Simulation summary

formula	symmetry	system	method	result
LiAg	Fd3̄m, #227	-	rSCAN	density of states within about 0.2 eV of the Fermi level 0.315 states/eV per atom
Ta4Mo	C2/m	-	LDA	density of states within about 0.2 eV of the Fermi level 1.074 states/eV per atom
AuGeAs2	C2/m	+1.5% biaxial strain in the (010) plane	GGA-PBEsol	density of states within about 0.2 eV of the Fermi level 0.356 states/eV per atom; mean Fermi velocity 8.914 10⁵ m/s; energy relative to the unstrained cell 3.560 meV/atom; mean in-plane stress, positive in tension 1.881 GPa
Mo₂CuAl	I4/mmm, #139	-	SCAN	density of states within about 0.2 eV of the Fermi level 0.481 states/eV per atom; mean Fermi velocity 5.792 10⁵ m/s